| Compound | Space group | System | Theory | Calculated E_g^dir [eV] |
|---|---|---|---|---|
| Li2TiN2 | P-3m1, No. 164 | - | HSE12s | 2.865 |
| ordered MgSn0.5Si0.5As2 | I-4, No. 82 | (100) slab, film thickness 6.0 Å | r²SCAN | 1.519 |
| Zr2TiO6 | P4_2/mnm, No. 136 | (001) slab, film thickness 14.1 Å | HISS | 4.616 |
| AlGeP | P3m1, No. 156 | - | HSEsol | 1.772 |
| MgGa2Te4 | I-42m, No. 121 | (101) slab, film thickness 10.7 Å | HISS | 2.237 |
| Rb2PdCl3I | Amm2, No. 38 | - | HSE06 | 2.404 |
| Cd2ZnS2Te | Imm2, No. 44 | - | HSE06 | 1.419 |
| LaInOSe2 | P4/nmm | (100) surface, 8.2 Å film | HSE06 | 2.399 |
| LuInO3 | Pnma, No. 62 | - | HSE06 | 4.096 |
| MgZnS2 | Pnma | - | HSE06 | 3.677 |
| Mg3S2Se | Cc, No. 9 | - | LDA | 2.795 |
| BaC2 | C2/c | (010) surface, 9.4 Å film | HSE06 | 3.203 |